Simulation summary

Q: What does r2SCAN+rVV10 give for the reaction Si2H6(g) → Si2H5* + H* (dissociative adsorption) at the two atoms of one dimer (bare Si and bare Si) on clean 2×1-reconstructed Si(001) surface with one C atom at the nearest like surface site to which the reaction site is not bonded (cell cross-section 2.36 nm² parallel to the surface)?
A: The zero-point correction to the activation barrier (from the adsorbed state) is -0.01 eV, the zero-point correction to the transition-state energy (relative to the separated reactants) is 0.01 eV, the zero-point correction to the adsorption energy before reaction is 0.02 eV and the zero-point correction to the reaction energy (from the separated reactants to the product) is 0.04 eV.

Task: estimate the r2SCAN+rVV10 result for the reaction N-H* + ZnEt2 → N-ZnEt* + C2H6 (first ligand exchange) on β-Si₃N₄(0001) with mixed NH₂ (6.0 per nm²) and NH (6.0 per nm²) termination (cell cross-section 1.50 nm² parallel to the surface).
Answer: zero-point correction to the activation barrier (from the adsorbed state) -0.12 eV, zero-point correction to the transition-state energy (relative to the separated reactants) -0.10 eV, zero-point correction to the adsorption energy before reaction 0.02 eV and zero-point correction to the reaction energy (from the separated reactants to the separated products) 0.02 eV